{"compound": "Ag2HgSe2(110)", "space_group": "C2/m", "method": "r²SCAN+rVV10", "surface formation energy [J m⁻²]": 0.37}
{"compound": "Nd2Ni2Al(112)", "space_group": "Immm", "system": "no spin", "method": "r²SCAN", "surface formation energy [J m⁻²]": 1.13}
{"compound": "davemaoite (CaSiO3)", "space_group": "Pm-3m", "system": "(310) slab", "method": "r²SCAN", "surface formation energy [J m⁻²]": 1.32}
{"compound": "Ba6Au3Sb(011)", "space_group": "Amm2", "method": "r²SCAN", "surface formation energy [J m⁻²]": 0.39}
{"compound": "GeSiTe3", "space_group": "C2/c", "system": "(001) surface", "method": "r²SCAN+rVV10", "surface formation energy [J m⁻²]": 0.11}
{"compound": "α′-Ga2S3(201)", "space_group": "Cc", "method": "r²SCAN+rVV10", "surface formation energy [J m⁻²]": 0.57}
{"compound": "Ti3Cu2O(100)", "space_group": "P4132", "method": "r²SCAN", "surface formation energy [J m⁻²]": 2.08}
{"compound": "Fe5Co3(211)", "space_group": "Im-3m", "method": "r²SCAN", "surface formation energy [J m⁻²]": 2.91}
{"compound": "ordered ZnTe0.0625Se0.9375(001)", "space_group": "Cm", "method": "r²SCAN", "surface formation energy [J m⁻²]": 0.37}
{"compound": "Sr5Fe5O14(20-1)", "space_group": "C2/m", "method": "r²SCAN", "surface formation energy [J m⁻²]": 1.15}
{"compound": "Ti3SnC(021)", "space_group": "Cmcm", "method": "r²SCAN", "surface formation energy [J m⁻²]": 2.02}
{"compound": "NaSr15Co8Nb8O48", "space_group": "F-43m", "system": "(110) surface, no spin", "method": "r²SCAN+U", "surface formation energy [J m⁻²]": 1.76}
{"compound": "Sr2Rh2Sb(11-2)", "space_group": "C2/c", "method": "r²SCAN+rVV10", "surface formation energy [J m⁻²]": 1.04}
{"compound": "ZnBeGe2N4(211)", "space_group": "I-4", "method": "r²SCAN", "remark": "may be polar", "surface formation energy [J m⁻²]": 2.36}
{"compound": "BaCu2Zn3", "space_group": "Cmcm", "system": "(310) surface", "method": "r²SCAN+rVV10", "surface formation energy [J m⁻²]": 1.05}
{"compound": "ordered ZnTe0.2Se0.8(11-23)", "space_group": "R3m", "method": "r²SCAN", "surface formation energy [J m⁻²]": 0.46}
{"compound": "FeCo5", "space_group": "Cmmm", "system": "(151) surface", "method": "r²SCAN", "surface formation energy [J m⁻²]": 2.67}
{"compound": "Tc3Fe9Co(001)", "space_group": "P1", "method": "r²SCAN", "surface formation energy [J m⁻²]": 2.73}
{"compound": "NdSbO4(210)", "space_group": "P21/c", "method": "r²SCAN", "surface formation energy [J m⁻²]": 1.27}
{"compound": "AgMgGaTe3(010)", "space_group": "Cm", "method": "r²SCAN+rVV10", "surface formation energy [J m⁻²]": 0.38}
{"compound": "Mg3Pd3Zn2(010)", "space_group": "Immm", "method": "r²SCAN", "surface formation energy [J m⁻²]": 1.23}
{"compound": "Sr8BiZr7O24(001)", "space_group": "P-1", "method": "r²SCAN", "surface formation energy [J m⁻²]": 1.09}
{"compound": "Cu2BeSiTe4(110)", "space_group": "I-4", "method": "r²SCAN", "remark": "may be polar", "surface formation energy [J m⁻²]": 0.45}
{"compound": "Ti5Sn3(11-22)", "space_group": "P63/mcm", "method": "LDA", "surface formation energy [J m⁻²]": 1.78}
{"compound": "LiAg3Au3", "space_group": "Cmmm", "system": "(010) surface", "method": "r²SCAN", "surface formation energy [J m⁻²]": 0.96}
{"compound": "NbNi2B2", "space_group": "Pmmn", "system": "(111) surface", "method": "r²SCAN", "surface formation energy [J m⁻²]": 2.26}
{"compound": "SmRhBi(010)", "space_group": "Pnma", "method": "r²SCAN+rVV10", "surface formation energy [J m⁻²]": 1.21}
{"compound": "Hg2CdTe2Se(100)", "space_group": "Imm2", "method": "r²SCAN+rVV10", "surface formation energy [J m⁻²]": 0.31}
{"compound": "Ag8MnSn3Te4S8", "space_group": "Fmm2", "system": "(111) surface", "method": "r²SCAN+rVV10", "surface formation energy [J m⁻²]": 0.49}
{"compound": "ScCuIn2(170)", "space_group": "Cmcm", "method": "r²SCAN+rVV10", "surface formation energy [J m⁻²]": 1.17}
{"compound": "Mg2Ge2As3P(210)", "space_group": "C2", "method": "r²SCAN", "surface formation energy [J m⁻²]": 0.73}
{"compound": "Al4SiO8", "space_group": "C2/m", "system": "(001) surface", "method": "GGA-PBEsol", "surface formation energy [J m⁻²]": 1.17}